Task: estimate the DFT (r2SCAN) result for an O atom (bonded to 2 In and 1 Ga; to 3 In and 1 Ga without the defect; 2.71 Å from the defect) at an O vacancy holding one H (charge -1; as H on metal; the missing O was bonded to 3 In and 1 Ga; nearest metals Ga at 1.9 Å, In at 2.6 Å, In at 2.7 Å, In at 3.1 Å and Ga at 3.2 Å) in underdense amorphous InGaZnO4 of density 5.53 g/cm³ (remark: such values missed their lab check; a learned potential made the glass; metals trap two of the electrons, and in HSE06 such forms are almost never as stable as charge +1; includes a lasting rearrangement of the glass).
Answer: ¹⁷O C_Q 5.42 MHz and EFG tensor asymmetry 0.03